Computed values

Task: estimate the r2SCAN+rVV10, against HSE06's band edges result for Fe on Ge's site in PdGeS3 (space group C2/m).
Answer: depth of the donor charge transition level from the CBM 2.22 eV, E_A − E_V 1.12 eV and depth ΔE of the deepest defect level from the closer of E_c and E_v 1.10 eV

Task: estimate the r2SCAN, against HSE06's band edges result for a vanadium dopant on a Ta site in monoclinic lanthanum tantalate.
Answer: depth of the donor charge transition level from the CBM 3.72 eV, E_A − E_V 2.90 eV and depth ΔE of the deepest defect level from the closer of E_c and E_v 2.13 eV

Task: estimate the r2SCAN+rVV10, against HSE06's band edges result for a Cu dopant on a Pb site (Cu_Pb) in beta-lead(II) oxide (space group Pbcm).
Answer: depth of the donor charge transition level from the CBM 2.02 eV, E_A − E_V 2.13 eV and depth ΔE of the deepest defect level from the closer of E_c and E_v 0.93 eV

Q: What does a hydrogen-like model (on r2SCAN's band mass) give for a La dopant on a Ba site (La_Ba) in NaCl-type barium oxide (remark: a hydrogen-like estimate)?
A: The depth of the donor charge transition level from the CBM is 0.00 eV and the depth ΔE of the deepest defect level from the closer of E_c and E_v is 0.00 eV.